First-principles data

AlSb (space group F-43m), Si on Sb's site, with the pure elements as reservoirs; rev-vdW-DF2 with HSE06 band edges (remark: not checked against measurements); defect formation enthalpy with the Fermi energy at midgap: 0.53 eV; favoured charge state with the Fermi energy at the middle of the band gap: -1 e
diamond-cubic germanium (space group Fd$\bar{3}$m), interstitial C, Δμ$_{i}$ = 0 for all elements, relative to the elemental phases; r²SCAN with HSE06 band edges (remark: an unsure finite-size correction; a lower state may be missing; not checked against measurements); defect formation enthalpy with the Fermi energy at midgap: 4.79 eV; favoured charge state with the Fermi energy at the middle of the band gap: 0.00 e
molybdenite (molybdenum disulfide) (space group P6$_{3}$/mmc), Sn atom occupying a Mo lattice site, Δμ$_{i}$ = 0 for all elements, relative to the elemental phases; rev-vdW-DF2 with HSE06 band edges (remark: not checked against measurements); defect formation enthalpy with the Fermi energy at midgap: 4.80 eV; favoured charge state with the Fermi energy at the middle of the band gap: -1 e
cubic Cu$_{2}$O (cuprous oxide) (space group Pn$\bar{3}$m), S atom occupying an O lattice site, Δμ$_{i}$ = 0 for all elements, relative to the elemental phases; r²SCAN with HSE06 band edges (remark: not converged with the cell's size; not checked against measurements); defect formation enthalpy with the Fermi energy at midgap: 1.29 eV; favoured charge state with the Fermi energy at the middle of the band gap: 0.00 e
hexagonal cadmium selenide, N atom occupying a Se lattice site, Δμ$_{i}$ = 0 for all elements, relative to the elemental phases; DFT-HSE06 (remark: a lower state may be missing; not checked against measurements); defect formation enthalpy with the Fermi energy at midgap: 3.90 eV; favoured charge state with the Fermi energy at the middle of the band gap: -1 e; formation energy at the VBM for charge state +2: 4.25 eV; formation energy at the VBM for charge state 0: 4.29 eV; formation energy at the VBM for charge state -1: 4.69 eV
cubic strontium titanate (space group Pm$\bar{3}$m), Nb atom occupying a Ti lattice site, Δμ$_{i}$ = 0 for all elements, relative to the elemental phases; rev-vdW-DF2 with HSE06 band edges (remark: not checked against measurements); defect formation enthalpy with the Fermi energy at midgap: 0.09 eV; favoured charge state with the Fermi energy at the middle of the band gap: 1 e
ZB gallium arsenide, interstitial Fe, Δμ$_{i}$ = 0 for all elements, relative to the elemental phases; r²SCAN with HSE06 band edges (remark: a lower state may be missing; not checked against measurements); defect formation enthalpy with the Fermi energy at midgap: 2.40 eV; favoured charge state with the Fermi energy at the middle of the band gap: 1 e
C (space group Fd-3m), interstitial As, with the pure elements as reservoirs; rev-vdW-DF2 with HSE06 band edges (remark: a lower state may be missing; not converged with the cell's size; not checked against measurements); defect formation enthalpy with the Fermi energy at midgap: 21.26 eV; favoured charge state with the Fermi energy at the middle of the band gap: 1 e
bixbyite dysprosium oxide, interstitial P, Δμ$_{i}$ = 0 for all elements, relative to the elemental phases; r²SCAN with HSE06 band edges (remark: a lower state may be missing; an unsure finite-size correction; the guest's 4f shell is frozen; not checked against measurements); defect formation enthalpy with the Fermi energy at midgap: 2.30 eV; favoured charge state with the Fermi energy at the middle of the band gap: 3 e
In3AlAs4 (space group P-43m), Cr on In's site, an ordered alloy, with the pure elements as reservoirs; r²SCAN+rVV10 with HSE06 band edges (remark: not checked against measurements); defect formation enthalpy with the Fermi energy at midgap: 1.30 eV; favoured charge state with the Fermi energy at the middle of the band gap: 0.00 e
1T-hafnium disulfide, H atom occupying a S lattice site, Δμ$_{i}$ = 0 for all elements, relative to the elemental phases; r²SCAN+rVV10 with HSE06 band edges (remark: not checked against measurements); defect formation enthalpy with the Fermi energy at midgap: 2.23 eV; favoured charge state with the Fermi energy at the middle of the band gap: 1 e
cubic yttrium oxide, N atom occupying an O lattice site, Δμ$_{i}$ = 0 for all elements, relative to the elemental phases; DFT-HSE06 (remark: not checked against measurements); defect formation enthalpy with the Fermi energy at midgap: 5.38 eV; favoured charge state with the Fermi energy at the middle of the band gap: -1 e; formation energy at the VBM for charge state +3: 1.05 eV; formation energy at the VBM for charge state +2: 2.23 eV; formation energy at the VBM for charge state 0: 5.77 eV; formation energy at the VBM for charge state -1: 8.20 eV
ZB indium phosphide, Sn atom occupying a P lattice site, Δμ$_{i}$ = 0 for all elements, relative to the elemental phases; DFT-HSE06 (remark: not checked against measurements); defect formation enthalpy with the Fermi energy at midgap: 2.15 eV; favoured charge state with the Fermi energy at the middle of the band gap: -1 e; formation energy at the VBM for charge state +1: 2.16 eV; formation energy at the VBM for charge state 0: 2.28 eV; formation energy at the VBM for charge state -1: 2.86 eV
wurtzite beryllium oxide (space group P6$_{3}$mc), Sb atom occupying a Be lattice site, Δμ$_{i}$ = 0 for all elements, relative to the elemental phases; r²SCAN with HSE06 band edges (remark: not converged with the cell's size; not checked against measurements); defect formation enthalpy with the Fermi energy at midgap: 11.19 eV; favoured charge state with the Fermi energy at the middle of the band gap: 1 e
zinc-blende silicon carbide, Zr atom occupying a Si lattice site, Δμ$_{i}$ = 0 for all elements, relative to the elemental phases; DFT-HSE06 (remark: a hybrid suits this metal reservoir poorly; not checked against measurements); defect formation enthalpy with the Fermi energy at midgap: 2.19 eV; favoured charge state with the Fermi energy at the middle of the band gap: 0.00 e; formation energy at the VBM for charge state 0: 2.19 eV
monoclinic arsenic telluride, Sb atom occupying an As lattice site, Wyckoff position 4i, 3-fold coordinated by Te at 2.67 Å on average, Δμ$_{i}$ = 0 for all elements (elemental references); DFT-HSE06 (remark: not checked against measurements); defect formation enthalpy with the Fermi energy at midgap: -0.34 eV; favoured charge state with the Fermi energy at the middle of the band gap: 0.00 e; formation energy at the VBM for charge state 0: -0.34 eV
zinc-blende indium arsenide, Ir atom occupying an In lattice site, Δμ$_{i}$ = 0 for all elements, relative to the elemental phases; DFT-HSE06 (remark: a hybrid suits this metal reservoir poorly; not checked against measurements); defect formation enthalpy with the Fermi energy at midgap: 1.97 eV; favoured charge state with the Fermi energy at the middle of the band gap: 1 e; formation energy at the VBM for charge state +2: 1.68 eV; formation energy at the VBM for charge state +1: 1.75 eV; formation energy at the VBM for charge state 0: 2.17 eV
monoclinic zirconia (space group P2$_{1}$/c), Co atom occupying a Zr lattice site, Δμ$_{i}$ = 0 for all elements, relative to the elemental phases; r²SCAN with HSE06 band edges (remark: not checked against measurements); defect formation enthalpy with the Fermi energy at midgap: 8.62 eV; favoured charge state with the Fermi energy at the middle of the band gap: -2 e
monoclinic gallium oxide, vanadium atom occupying a Ga lattice site, Wyckoff position 4i, 6-fold coordinated by O at 2.00 Å on average, Δμ$_{i}$ = 0 for all elements (elemental references); rev-vdW-DF2 with HSE06 band edges (remark: not checked against measurements); defect formation enthalpy with the Fermi energy at midgap: -1.73 eV; favoured charge state with the Fermi energy at the middle of the band gap: 1 e
2H-molybdenum ditelluride (space group P6$_{3}$/mmc), interstitial B, Δμ$_{i}$ = 0 for all elements, relative to the elemental phases; r²SCAN+rVV10 with HSE06 band edges (remark: a lower state may be missing; not checked against measurements); defect formation enthalpy with the Fermi energy at midgap: 1.30 eV; favoured charge state with the Fermi energy at the middle of the band gap: 1 e
CuAu-ordered GaAlAs2 (space group P-4m2), interstitial Ta, an ordered alloy, with the pure elements as reservoirs; rev-vdW-DF2 with HSE06 band edges (remark: a lower state may be missing; not checked against measurements); defect formation enthalpy with the Fermi energy at midgap: 3.80 eV; favoured charge state with the Fermi energy at the middle of the band gap: 1 e
cubic boron arsenide (space group F$\bar{4}$3m), interstitial Ta, Δμ$_{i}$ = 0 for all elements, relative to the elemental phases; DFT-HSE06 (remark: a lower state may be missing; a hybrid suits this metal reservoir poorly; not checked against measurements); defect formation enthalpy with the Fermi energy at midgap: 6.04 eV; favoured charge state with the Fermi energy at the middle of the band gap: 1 e; formation energy at the VBM for charge state +2: 5.06 eV; formation energy at the VBM for charge state +1: 5.13 eV; formation energy at the VBM for charge state 0: 6.13 eV; formation energy at the VBM for charge state -1: 7.66 eV
zinc-blende AlAs (space group F-43m), interstitial Cl, with the pure elements as reservoirs; DFT-HSE06 (remark: a lower state may be missing; not checked against measurements); defect formation enthalpy with the Fermi energy at midgap: 1.53 eV; favoured charge state with the Fermi energy at the middle of the band gap: 1 e; formation energy at the VBM for charge state +1: 0.49 eV; formation energy at the VBM for charge state -1: 2.67 eV
diamond cubic silicon (space group Fd$\bar{3}$m), Au substitutional, Δμ$_{i}$ = 0 for all elements, relative to the elemental phases; DFT-HSE06 (remark: not checked against measurements); defect formation enthalpy with the Fermi energy at midgap: 2.01 eV; favoured charge state with the Fermi energy at the middle of the band gap: 0.00 e; formation energy at the VBM for charge state +1: 1.68 eV; formation energy at the VBM for charge state 0: 2.01 eV; formation energy at the VBM for charge state -1: 2.71 eV